Simulation summary

Task: estimate the transition-state theory on optB88-vdW//r²SCAN+rVV10 result for tricarbonyl(1,3-cyclohexadiene)ruthenium adsorbed on a full inhibitor layer of acetic acid (bound by AcOH + OH* → C2H3O2* + H2O; 3.4 per nm²), less one molecule per cell, on amorphous SiO2 film surface with an areal OH density of 4.1/nm² (1.45 nm² supercell, gas pressure 10 Pa) (remark: not checked against measurements; one patch of a glass that a learned potential made; the slab has a lower form; with estimated vibrations).
Answer: log₁₀ of the equilibrium fractional surface coverage of the undissociated molecule at 250 °C, reactions excluded -6.7

Task: estimate the PBEsol (partly with r²SCAN force constants) + T-matrix and Boltzmann transport result for a C substitutional on Mg in rock-salt MgO (charge state -2, 2 unpaired electrons, off-site C resembling a vacancy-interstitial pair, free-carrier scattering neglected, defect concentration 1 × 10²⁰ cm⁻³, 300 K, RTA) (remark: the same calculation in r2SCAN missed its lab check on dopants that give free carriers; the defect's scattering is probably a little low; leaves out scattering by the defect's spin or reorientation).
Answer: phonon frequency at 50% cumulative lattice thermal conductivity 6.2 THz and phonon mean free path at 50% cumulative thermal conductivity 19 nm

Task: estimate the ωB97M-V//ωB97X-D3(BJ) result for gaseous GaI (name: gallium monoiodide) (remark: not checked against measurements; the ion may have a lower form).
Answer: adiabatic ionisation potential (AIP) 9.08 eV

Task: estimate the LDA on r²SCAN+rVV10 geometries result for a freestanding (001)-oriented HfO2 thin film 6 cation layers thick, cut from the ferroelectric orthorhombic Pca2_1 phase (2 NH3 added per 26 Å² cell on each of the two surfaces, polar c axis, (+) and (−) faces those of the as-cut slab) (remark: not checked against measurements; the film left that phase as it relaxed, and what it became depends on the search; sensitive to the arrangement of H).
Answer: E_vac(P+ face) − E_vac(P− face) 0.01 eV

Task: estimate the B2GP-PLYP-D3(BJ)//ωB97X-D3(BJ) result for electron ionization of gaseous SiH with loss of a neutral hydrogen atom to leave Si⁺ + 2e⁻ (remark: not checked against measurements).
Answer: thermodynamic threshold (T = 0 K) 10.99 eV

Q: What does optB88-vdW//r²SCAN+rVV10 give for the reaction RuO3(OH)* + H2 → (RuO3(OH)·H2)* (with its H-H bond parted) on amorphous Al2O3 with 7.2 OH per nm², carrying the product of O-H* + RuO4 → O-RuO3(OH)* (A = 1.11 nm² per cell) (remark: not checked against measurements; one patch of a glass that a learned potential made; the slab has a lower form)?
A: The transition-state energy relative to the adsorbed state is 0.18 eV, the transition-state energy relative to the separated reactants is 0.04 eV and the ΔE_rxn (separated reactants → adsorbed products) is -3.08 eV.

Task: estimate the HSE06 on r²SCAN+rVV10 geometries result for wurtzite-structure GaN with 8.33% of its cation sites occupied by Lu ((0001) thin film under +3% biaxial strain, one quasirandom Ga44Lu4N48 supercell) (remark: this method missed its lab check).
Answer: calculated electronic band gap (counting any defect levels) 2.8 eV

Q: What does ωB97M-V/SMD//B3LYP-D4 give for the first transition state in the aqueous cleavage of the Si-Si bond of SiH2(OH)-SiH2BH3⁻ (a cluster model of boron-doped silicon) by F⁻ (3 further explicit waters, etchant at 1 mol/L, associative path; at this point: Si-F forms) (remark: continuum solvation is poor at so high a charge)?
A: The Wiberg bond index (WBI) for the Si-Si bond to the departing group is 0.96, the IAO-derived charge of the silicon center is 0.84 e, the IAO charge on the leaving Si is 0.30 e and the Si-F Wiberg bond order (forming bond) is 0.15.

Task: estimate the r²SCAN+rVV10 result for the band of the antisymmetric C-H stretch of CH3 bonded to N (the higher in wavenumber of 2 such; 7 modes per cell) at the reacting site after the step Hf(NMe2)4 → Hf(NMe2)3* + NMe2* on Ru(0001) with no preadsorbed species (in-plane cell area of 1.0 nm²) (remark: such values missed their lab check in r2SCAN+rVV10; the product may have lower forms).
Answer: ν̃_harm of the band's lowest-wavenumber component 2990 cm-1 and highest harmonic frequency in the band 3080 cm-1

Q: What does CCSD(T)//ωB97X-D3(BJ) give for the formation of the TiCl3⁺/Br⁻ ion pair in electron collisions with free TiCl3Br molecules (remark: not checked against measurements; some of this molecule's thresholds have a large triples correction)?
A: The thermodynamic threshold (T = 0 K) is 8.89 eV.

Q: What does r2SCAN give for a Ga atom (bonded to 4 O; 3.52 Å from the defect) at interstitial H (charge -1; as H on metal; nearest metals In at 1.8 Å, In at 2.8 Å, Zn at 3.1 Å, Ga at 3.1 Å and Zn at 3.3 Å) in a-InGaZnO4 cooled at a rate of 270 × 10¹² K/s (remark: not checked against measurements; a learned potential made the glass; usually not the lowest form at this charge; without the cell's charged background, about 0.2 eV higher per unit of positive charge; with the core hole its sign may differ)?
A: The initial-state Ga 1s binding energy relative to the average for gallium in the defect-free film is -0.28 eV and the initial-state contribution to the Ga 1s binding energy shift, referenced to the same atom with no defect present is -0.19 eV.

Task: estimate the r²SCAN+rVV10 result for AlMe3 adsorbed on β-Si3N4(0001) with 6.0 F and 6.0 NH per nm² (molecular adsorbate, areal density 0.67 nm⁻²) (remark: at best metastable, as a reacted form is lower in r2SCAN+rVV10).
Answer: shortest bond from adsorbate Al to surface F 2.06 Å and largest-magnitude change in Al-C bond length on adsorption (signed) 0.011 Å